1. tetragonal Cs₃Ag₂Cl₃IBr in I4̄m2, #119: r2SCAN (remark: doubtful: the cell and its end members may not have kept one structure) energy of mixing from Cs3Ag2Cl3Br2 and Cs3Ag2Cl3I2 in the I4/mmm structure -1.654 meV/atom